First-principles data

Compound & Space group & System & Theory & Remark & Result \\
\hline
low-density amorphous InGaZnO$_{4}$ (5.24 g/cm³) & - & O atom (bonded to 1 In, 2 Ga and 1 Zn; 3.80 Å from the defect) at an O vacancy (charge +2; the missing O was bonded to 1 Ga and 2 Zn; nearest metals Zn at 1.9 Å, Zn at 2.0 Å, Ga at 2.2 Å, Zn at 3.3 Å and Ga at 3.5 Å) & r²SCAN & such values missed their lab check; a learned potential made the glass & ¹⁷O C_Q 3.78 MHz; EFG asymmetry parameter η 0.59 \\
an adlayer of CN on Ru(0001) & - & 1.02 nm² cell & RPBE//rev-vdW-DF2 & at best metastable in rev-vdW-DF2 & adlayer energy of formation normalized per adsorbate, 11.8 adsorbates per nm², reference gases CH$_{4}$, NH$_{3}$ and H$_{2}$ 3.48 eV \\
adsorbed BCl$_{3}$ on Si(110):H with every surface Si site bearing one H & - & adsorbed as the whole molecule, 0.80 per square nanometre & r2SCAN+rVV10 & - & q$_{ads}$ (Bader, net) -0.01 e; adsorption-induced vacuum level shift 0.02 eV \\
PH$_{3}$ on clean β-Si$_{3}$N$_{4}$(0001) & - & coverage 0.67 per nm², reacted: split into PH2 (on Si) and H (on N), 1 P-H bond opened & r2SCAN+rVV10 & not checked against measurements; the surface is metastable, as it has a lower form; other products may be lower & reactive adsorption energy relative to the gas-phase molecule (negative = exothermic) -2.17 eV \\
HfO$_{2}$ & Pca2$_{1}$ & - & r²SCAN & - & highest bulk phonon frequency in the 144-atom supercell without LO–TO splitting 786 cm^-1 \\
α-cristobalite SiO2(101) with 4.9 single silanols per nm² & - & C atom (in C12H15Hf; bonded to H, 2 C and Hf; one of 8 alike) of the adsorbed product of the step O-Hf(MeCp)2(OMe)* → O-HfH(MeCp)2* + H2C=O (earlier: Hf(MeCp)2Me(OMe) binds at O-H and loses Me as CH4), coverage 0.61 per nm² & PBEsol ΔSCF on r2SCAN+rVV10 geometries & not checked against measurements; the product may have lower forms & core-level C 1s binding-energy shift (relative to C bonded to H, 2 C and Hf in gaseous Hf(MeCp)2Me(OMe), 1.42, 1.42 and 2.50 Å from its heavy neighbours) 0.40 eV \\
H$_{2}$ dissociation (H$_{2}$* → 2 H*) on Mo(110) with 1.7 preadsorbed Cp ligands per nm² & - & lateral cell area: 1.75 nm² & rev-vdW-DF2 & this method missed its lab check on clean surfaces' barriers & activation energy from the adsorbed reactant 0.06 eV; reverse activation energy relative to the separately adsorbed products 1.05 eV; TS energy vs. gas-phase reactant -0.31 eV \\
amorphous In-Zn oxide (In:Zn = 1:1) & - & In atom (with a share of the trapped electrons; neighbours O at 2.13, 2.18, 2.21, 2.22 and 2.62 Å; nearest metal In at 2.93 Å; 2.56 Å from the defect) at interstitial H (charge -1; as a hydroxyl; nearest metals Zn at 2.5 Å, In at 2.6 Å, In at 2.7 Å, Zn at 2.8 Å and In at 2.8 Å) & r2SCAN ΔSCF & not checked against measurements; a learned potential made the glass; it may ionize in a larger cell; metals trap two of the electrons, and in HSE06 such forms are almost never as stable as charge +1; includes a lasting rearrangement of the glass; without the cell's charged background, about 0.2 eV higher per unit of positive charge & In 3d core-level binding energy shift relative to the In average in the defect-free film -0.31 eV \\
amorphous Al$_{2}$O$_{3}$ surface bearing 7.2 OH groups per nm² & - & reaction OH* + iPrOH → OiPr* + H2O (iPrOH = isopropanol), slab cell with a surface area of 1.11 nm² & ωB97M-V//r2SCAN+rVV10 & r2SCAN+rVV10 missed its lab check on barriers; one patch of a glass that a learned potential made; the slab has a lower form & transition-state energy relative to the adsorbed state 1.10 eV; transition-state energy referenced to the reactants at infinite separation -0.16 eV \\